DFT results

harmonic transition-state theory on r²SCAN+rVV10//rev-vdW-DF2 predicts that the reaction HCOOH* → HCO* + OH* on Mo(321) precovered with 9.0 CO per nm² (1.11 nm² cell) (remark: the same calculation in rev-vdW-DF2 missed its lab check on clean surfaces' barriers; the surface itself rearranges; the layer has a lower arrangement that the search missed; the barrier may be too high, as the path starts above the reactants' lowest state; the layer rearranges into a higher form than its reference, and a lower one may exist; the search may have missed a lower arrangement of the layer) has a log10(kf/s⁻¹) at 200 °C of 8.2, a log10(kf/s⁻¹) at 300 °C of 8.9 and a log10(kf/s⁻¹) at 400 °C of 9.4.
harmonic transition-state theory on r²SCAN+rVV10//rev-vdW-DF2 predicts that the reaction CHCCHCH(O)CCHC* → CHCCH(O)CHCCH* + C* on Rh(100) (remark: the same calculation in rev-vdW-DF2 missed its lab check on barriers) has a log10(kf/s⁻¹) at 200 °C of 4.5, a log10(kf/s⁻¹) at 300 °C of 6.0, a log10(kf/s⁻¹) at 400 °C of 7.1 and a log10 of the reverse rate coefficient in s⁻¹ per surface site at 300 °C, for unit coverages of the reacting species of -4.4.
harmonic transition-state theory on r²SCAN+rVV10//rev-vdW-DF2 predicts that N2O* → NO* + N* on Ru(0001) precovered with 2.9 PF3/nm² (surface cell area 1.02 nm²) (remark: the same calculation in rev-vdW-DF2 missed its lab check on clean surfaces' barriers) has a log10(kf/s⁻¹) at 200 °C of 11.4, a log10(kf/s⁻¹) at 300 °C of 11.7, a log10(kf/s⁻¹) at 400 °C of 11.9, a log10 of the reverse rate coefficient in s⁻¹ per surface site at 300 °C, for unit coverages of the reacting species of -7.6 and a decadic logarithm of the reactive sticking coefficient at 300 °C in the absence of blocking by the layer of 0.0.
harmonic transition-state theory on rev-vdW-DF2 predicts that the reaction HCOOH* → HCO* + OH* on Ir(111) precovered with 1.9 (MeCp) per nm² (surface cell area 1.61 nm²) (remark: this method missed its lab check on clean surfaces' barriers) has a log10(kf/s⁻¹) at 200 °C of 8.4, a log10(kf/s⁻¹) at 300 °C of 9.0, a log10(kf/s⁻¹) at 400 °C of 9.4 and a log10 of the reverse rate coefficient in s⁻¹ per surface site at 300 °C, for unit coverages of the reacting species of 9.0.